First-principles data

PBEsol gives Sr-site La in Sr<sub>3</sub>Rh<sub>2</sub>Zn in R-3c (1 in 12) an electronic density of states near the Fermi level (within about 0.4 eV) of 0.461 states/eV per atom.
r²SCAN predicts that Hf<sub>2</sub>CuGa in Fm-3m has an electronic density of states near the Fermi level (within about 0.4 eV) of 0.448 states/eV per atom.
r²SCAN+rVV10 gives a neutral Nb vacancy in NbCr<sub>4</sub>Ga in F-43m (24-atom cell) an electronic density of states near the Fermi level (within about 0.4 eV) of 0.777 states/eV per atom.
r²SCAN+SOC gives Hf<sub>4</sub>InSn in P4/mcc an electronic density of states near the Fermi level (within about 0.4 eV) of 0.704 states/eV per atom.
PBEsol predicts that a neutral Ga vacancy (12-fold site) in Sc<sub>3</sub>IrGa<sub>5</sub> in P31m (27-atom cell) has an electronic density of states near the Fermi level (within about 0.4 eV) of 0.459 states/eV per atom.
HSE06 gives a neutral W vacancy in NbVW in Imma (36-atom cell) an electronic density of states near the Fermi level (within about 0.4 eV) of 0.448 states/eV per atom.
TM predicts that a neutral Cr-on-Ga antisite in V4Cr3Ga in P4/mmm (32-atom cell) has an electronic density of states near the Fermi level (within about 0.4 eV) of 0.940 states/eV per atom.
HISS gives Fe<sub>3</sub>PtPdNi<sub>3</sub> in P4mm (remark: doubtful: the run may have ended in a false, metastable or unconverged electronic or spin state) an electronic density of states near the Fermi level (within about 0.4 eV) of 0.244 states/eV per atom, a spin polarisation of the electronic states near the Fermi level of -39.30 % and a maximum spin magnetic moment on a single atom of 3.437 μ_B.